Calculated properties

- AgCl₇Cs₂ (I4/mmm), uniaxial strain ε = +2.4% along [001]: LDA calculated smallest direct gap 0.664 eV
- O₇Y₂Zr₂ (C2/m): r2SCAN+rVV10 (remark: doubtful: it includes the strain energy of another functional's geometry) formation energy -3.79 eV per atom [observed: O7Y2Zr2 (Fm-3m): formation enthalpy -985.18 kcal/mol (298 K)]
- TiZr₂ (I4/mmm): r2SCAN+SOC density of states within about 0.2 eV of the Fermi level 1.296 states/eV per atom, mean Fermi velocity 2.779 10⁵ m/s
- CuNbPdRu (Pmmm): PBEsol density of states within about 0.2 eV of the Fermi level 0.270 states/eV per atom, mean Fermi velocity 4.480 10⁵ m/s
- stannite-type Cu₂Se₄SnZn, ε_biax = +1% in the (110) plane: r2SCAN energy relative to the unstrained cell 1.657 meV/atom, mean in-plane stress, positive in tension 1.146 GPa
- GeHf₃O₈ (P4̄3m): r2SCAN calculated band gap 4.92 eV
- O₂SrTl₂ (R3̄m): r2SCAN+rVV10 volume 20.6 Å³ per atom
- Cu₂Eu₂GeSi (P6̄m2): SevenNet-0 (machine-learned potential) bulk modulus 64 GPa
- LiRhF4 (Cmmm), +2.4% uniaxial strain along [010], other dimensions held: Hartree-Fock+SOC lowest optical phonon at the zone centre (negative if imaginary) 84.98 cm⁻¹
- O₂SSiZn (Pmc2₁), P = 4 GPa: rVV10 calculated band gap 1.62 eV
- BaLaN4 (C2): PET-OMAD-S (machine-learned potential) formation energy -0.68 eV per atom
- H₄OY₂ (R3̄m): HSE06 volume 9.6 Å³ per atom
- primitive-mixed CuAu Cu₂S₄SnZn, under biaxial strain of -3.6% in the (001) plane, other dimensions fixed: HSE06 calculated band gap 1.26 eV
- C49 TiSi2 (Cmcm), -1% biaxial strain in the (100) plane: SevenNet-0 (machine-learned potential) (remark: without LO-TO splitting) highest zone-center phonon frequency 348 cm⁻¹
- AgO₂Rb (Cmcm): TASK calculated band gap 1.61 eV
- NiZrF6 (R-3): PBEsol density 3.481 g/cm³, mean distance to the nearest neighbour 1.983 Å, lattice constant a 5.621 Å, mean distance from the Ni site to its 6 nearest neighbours 1.980 Å